[DFT-r2SCAN] Ru₂CaSiC [Cmcm, orthorhombic]: formation energy = -0.46 eV/atom
[r²SCAN shifted to the HSE06 gap] CaPtF6 [P-31c]: long-wavelength refractive index = 1.59, ε_inf = 2.51, refractive index at 589 nm = 1.60, birefringence in the long-wavelength limit = 0.019, birefringence at 589 nm = 0.020, Abbe number (νd) = 51
[DFT-r2SCAN] Ta-V-Ru compound TaVRu [I4mm, tetragonal]: density of states at the Fermi level with spin-orbit coupling = 0.63 per eV per atom, spin-orbit-corrected cohesive energy E_coh = 6.42 eV/atom
[DFT-r2SCAN] Sc3Zr3CuTe2 [P-62m]: ⟨q_Bader⟩(Sc) = 1.33 e, ⟨q_Bader⟩(Zr) = 0.61 e, ⟨q_Bader⟩(Cu) = -2.12 e, ⟨q_Bader⟩(Te) = -1.85 e